DFT results

* Sc<sub>2</sub>CN (P4/mmm), (110) surface, 9.2 Å film: DFT-PBEsol (remark: doubtful: it includes the strain energy of another functional's geometry) γ<sub>surf</sub> 1.41 J/m^2
* SnSiO<sub>4</sub> (Cmmm), (010) surface, 12.9 Å film: MACE-MPA-0+D3(BJ) (machine-learned potential) γ<sub>surf</sub> 1.47 J/m^2